Computed values

formula	symmetry	functional	average distance from the V site to its 5 nearest neighbors [Å]
HfV₃O₈	Pm	PBEsol	1.862